crystal, case, functional, remark, log10 of the uptake rate on Mo(110) over that on SiO2 (250 °C), log10 of the uptake rate on Mo(110) over that on SiO2 (400 °C)
"bare molybdenum(110) versus amorphous SiO2, OH coverage 4.1 nm⁻²", "initial uptake of MoCl5 after the inhibitor pyrrole (100 Pa; a layer with a one-molecule gap in each cell wherever it stays), p_precursor = 10 Pa", transition-state theory on rev-vdW-DF2//r²SCAN+rVV10 (no better than guessing on published processes), "this method missed its lab check on sticking probabilities; first steps on ideal surfaces, not a film's selectivity; one patch of a glass that a learned potential made; the slab has a lower form; this approach missed its lab check on selectivity; uptake on Mo(110) is rough; uptake on SiO2 is rough", 2.0, 2.5